First-principles data

[DFT-HSE06] Zn2Cd4S3Te3 [Cm], under biaxial strain of -0.5% in the (001) plane: calculated electronic band gap = 1.0 eV